rev-vdW-DF2 run on W₄V₅ [I4/mmm] finished: near-Fermi-level density of states (DOS, window half-width ≈ 0.4 eV) = 1.045 states/eV per atom
PBEsol run on Mo₃CrC₂N₂ (11-20) [P3m1], 5.6 Å film finished: near-Fermi-level density of states (DOS, window half-width ≈ 0.2 eV) = 0.647 states/eV per atom, spin polarization near the Fermi level = 1.26 %, maximum local spin moment = 0.968 μB
MACE-MPA-0 (machine-learned potential) run on Ag₃Pd₂Ni₃ [C2] finished: shear sound speed (polycrystalline) = 2.125 km/s, Debye characteristic temperature from elastic data = 289.5 K
PET-OMat-S (machine-learned potential) run on WMoZr₈Ge₆ [I-42m] finished: formation energy from the elements = -0.68 eV per atom
LDA run on TaMnNi3Rh3 [Amm2] finished: net magnetization = 0.47 μB/atom
PBEsol run on InTl₂Fr [P2₁/m], neutral thallium self-interstitial, 32-atom cell finished: maximum host-atom displacement = 1.093 angstrom
rVV10 run on perovskite cesium calcium hydride, neutral lithium at an interstitial site, 40-atom cell, from the pure elements (remark: doubtful: it includes the strain energy of another functional's geometry) finished: defect formation enthalpy ΔHf = 1.02 eV
r²SCAN run on Ti₄MgS₈ [R-3m], selenium dopant on a sulfur site (4-fold site), 3.12% Se finished: near-Fermi-level density of states (DOS, window half-width ≈ 0.4 eV) = 0.473 states/eV per atom
SCAN+rVV10 run on breyite (calcium metasilicate), tantalum dopant on a calcium site (site 2 of 3), 1 in 6 finished: M_tot per cell = 3 μB, maximum local spin moment = 1.771 μB
r²SCAN run on Y6RuRh5 [Cmmm] finished: a-axis length = 4.826 angstrom, lattice parameter b = 14.48 angstrom, c-axis length = 6.813 angstrom
r²SCAN+D3(BJ) run on aluminum tetraoxycarbide [Cmc2₁], sulfur dopant on a carbon site, 1 in 4 finished: substitution energy = 3.17 eV
HSE06 run on Mg₃Sr₄ [Cmmm] finished: near-Fermi-level density of states (DOS, window half-width ≈ 0.4 eV) = 0.888 states/eV per atom
PBEsol run on Ti3TaCo8 [P-4m2], Fe substituting for Co (site 1 of 2), 12.5% Fe finished: a-axis length = 4.660 angstrom, c-axis length = 6.585 angstrom, average distance from the dopant site to its 6 nearest neighbors = 2.315 angstrom, relative change in mean atomic volume = 0.584 %
LDA run on Cu₂BeBr₄ (100) [I-42m], 5.6 Å film finished: E_vac − E_VBM = 5.92 eV
LDA run on KGeTe₃ [P-1], barium dopant on a potassium site, 1 in 6 (remark: doubtful: it includes the strain energy of another functional's geometry) finished: substitution energy = -1.38 eV
PBEsol run on Ru3CuAl6 [Amm2] finished: formation energy from the elements = -0.54 eV per atom